DFT results

| Crystal | Symmetry | Case | Theory | Theoretical electronic band gap [eV] |
|---|---|---|---|---|
| Ba2O6TaTi | Fm-3m | - | TPSS | 0.00 |
| IrMoO6Ru | P3m1 | ε_biax = -0.5% in the (0001) plane | HSE12s | 0.00 |
| AlInTe3 | R32 | - | HSE06 | 0.00 |
| AlBrCs2F5Na | I4mm | - | RS-DDH | 7.85 |
| Br2GdH | P63/mmc | at the lattice parameters of ErHBr2 | HSE06+D3(BJ) | 4.09 |
| Br2F2KRb | Cmcm | - | r2SCAN+D3(BJ)-ATM | 2.43 |
| Al2As2GaP | I-4m2 | - | MN15-L | 1.69 |
| AgCaH4Rb | I4mm | - | BLYP | 1.79 |
| Ta3Tl | P4/mmm | - | WC | 0.00 |
| Bi3GaMn2 | P-4m2 | - | HSE06 | 0.00 |
| Ag2MgS4Sn | P-42m | - | r2SCAN0 | 2.63 |
| Br2KRb | Fm-3m | - | TPSS | 4.25 |
| Au3In | Pmmn | ε_biax = +1.5% in the (001) plane | WC | 0.00 |
| CdCN2 | R-3m | -0.5% biaxial strain in the (0001) plane | HSE06 | 3.62 |
| Cd2Se5Zn3 | I-4m2 | - | GGA-PBEsol | 0.81 |
| AgBr4Cu2 | I-4 | - | MS2 | 0.00 |